DFT results

1. [Bi(HO₂)₂(H₂O)₄]+ (solvent: water), roughly octahedral, singlet, ligand bound by 2 O, protonated at O ×2; ligand, in any protonation state: peroxide: B3LYP-D4/C-PCM with no outer waters highest normal-mode frequency (harmonic) 3828 cm⁻¹